First-principles data

r2SCAN+rVV10 gives HfZrTiN3 (Imm2) (uniaxial [100] strain of +1.6%, laterally clamped) an average DOS within approximately ±0.2 eV of the Fermi level of 0.390 states/eV per atom.

PBEsol gives PtFeCo3Ni3 (P4mm) an average DOS within approximately ±0.2 eV of the Fermi level of 0.968 states/eV per atom, a DOS spin polarization near EF of -64.42 % and a highest spin magnetic moment among all atomic sites of 2.741 Bohr magnetons.

TPSS predicts that ordered InTe0.5Se0.5 (P4/mmm) (remark: doubtful: the k-mesh, or the interpolation on it, may be too coarse) has an average DOS within approximately ±0.2 eV of the Fermi level of 0.521 states/eV per atom and a ⟨vF⟩ of 6.421 10⁵ m/s.

PBE+D3 gives BaSiO2S (P4/mmm) (remark: doubtful) an average DOS within approximately ±0.2 eV of the Fermi level of 0.141 states/eV per atom.

WC predicts that Ru7Pt (P4/mmm) has an average DOS within approximately ±0.2 eV of the Fermi level of 1.991 states/eV per atom and a highest spin magnetic moment among all atomic sites of 0.001 Bohr magnetons.

r2SCAN+rVV10 gives ScBN2 (P-6m2) an average DOS within approximately ±0.2 eV of the Fermi level of 0.431 states/eV per atom and a ⟨vF⟩ of 1.811 10⁵ m/s.

PBEsol gives Ni2LiAg3H4 (C2) (in the unit cell of Pt2LiAg3H4) an average DOS within approximately ±0.2 eV of the Fermi level of 0.232 states/eV per atom.

PBE predicts that Ru3Co5 (Pmm2) (under biaxial strain of -3% in the (010) plane) has an average DOS within approximately ±0.2 eV of the Fermi level of 1.421 states/eV per atom.

r2SCAN predicts that FeCoNi2 (Pmm2) has an average DOS within approximately ±0.2 eV of the Fermi level of 0.578 states/eV per atom, a DOS spin polarization near EF of -51.19 % and a highest spin magnetic moment among all atomic sites of 3.029 Bohr magnetons.

PBEsol gives HfNbCN (P4/mmm) (under biaxial strain of +1.5% in the (001) plane) an average DOS within approximately ±0.2 eV of the Fermi level of 0.353 states/eV per atom, a ⟨vF⟩ of 8.017 10⁵ m/s, an energy difference ΔE with respect to the unstrained lattice of 10.90 meV per atom and a mean in-plane stress σ∥ (positive = tensile) of 10.21 GPa.

PBEsol predicts that WN (P-6m2) (on the lattice of TaN) has an average DOS within approximately ±0.2 eV of the Fermi level of 0.518 states/eV per atom, a ⟨vF⟩ of 6.889 10⁵ m/s, a G_VRH of 139.7 GPa, a Young's modulus E in the Hill approximation of 365.7 GPa, a C11 of 544.5 GPa and a C12 of 144.7 GPa. As measured, unstrained WN (phase not stated) has a Young's modulus of 390 GPa (single crystal).

PBE predicts that ZrTaC2 (P4/mmm) (under biaxial strain of +0.8% in the (001) plane) has an average DOS within approximately ±0.2 eV of the Fermi level of 0.290 states/eV per atom, a ⟨vF⟩ of 7.465 10⁵ m/s, an energy difference ΔE with respect to the unstrained lattice of 2.835 meV per atom and a mean in-plane stress σ∥ (positive = tensile) of 4.955 GPa.

LDA predicts that rock-salt HfC (Fm-3m) has an average DOS within approximately ±0.2 eV of the Fermi level of 0.146 states/eV per atom.

LDA gives AgGaOTe (R3m) (8 GPa) an average DOS within approximately ±0.2 eV of the Fermi level of 0.373 states/eV per atom.

LDA+SOC gives B2 AuCd (Pm-3m) (+2.4% biaxial strain in the (001) plane) an average DOS within approximately ±0.2 eV of the Fermi level of 0.251 states/eV per atom and a ⟨vF⟩ of 14.56 10⁵ m/s.

WC gives a sheet of TiSSe (remark: doubtful) an average DOS within approximately ±0.2 eV of the Fermi level of 0.187 states/eV per atom.

r2SCAN gives BiTaS2Se2 (P3m1) an average DOS within approximately ±0.2 eV of the Fermi level of 0.680 states/eV per atom.

r2SCAN gives ordered PtCd0.5Zn0.5 (P4/mmm) an average DOS within approximately ±0.2 eV of the Fermi level of 0.218 states/eV per atom and a ⟨vF⟩ of 11.06 10⁵ m/s.

revPBE gives CoCuAl2 (P4/mmm) (5 GPa) an average DOS within approximately ±0.2 eV of the Fermi level of 0.321 states/eV per atom, a ⟨vF⟩ of 6.378 10⁵ m/s, a DOS spin polarization near EF of 9.34 % and a highest spin magnetic moment among all atomic sites of 0.560 Bohr magnetons.

vdW-DF-C09 predicts that B2 MgAg (Pm-3m) has an average DOS within approximately ±0.2 eV of the Fermi level of 0.277 states/eV per atom, a ⟨vF⟩ of 12.89 10⁵ m/s, a G_VRH of 37.17 GPa, a Young's modulus E in the Hill approximation of 96.10 GPa, a C11 of 98.78 GPa and a ν_VRH of 0.293. Measurements on it find a C11 of 84 GPa (B2, single crystal, 298 K).

PBE gives B1 VC (in the unit cell of VN) an average DOS within approximately ±0.2 eV of the Fermi level of 0.549 states/eV per atom and a ⟨vF⟩ of 4.765 10⁵ m/s.

PBE predicts that hcp Tm (P6_3/mmc) (-2% uniaxial strain parallel to [11-20]) has an average DOS within approximately ±0.2 eV of the Fermi level of 11.05 states/eV per atom, a ⟨vF⟩ of 0.342 10⁵ m/s, a DOS spin polarization near EF of -91.41 % and a highest spin magnetic moment among all atomic sites of 1.211 Bohr magnetons. In experiments on unstrained Tm (hexagonal, P63/mmc), the ordered moment is 7 μB (for Tm, neutron diffraction).

PBEsol predicts that orthorhombic NiSi (Pnma) has an average DOS within approximately ±0.2 eV of the Fermi level of 0.286 states/eV per atom.

LDA gives SnReSe4 (P-3m1) (2 GPa) an average DOS within approximately ±0.2 eV of the Fermi level of 0.546 states/eV per atom, a DOS spin polarization near EF of 34.98 % and a highest spin magnetic moment among all atomic sites of 0.667 Bohr magnetons.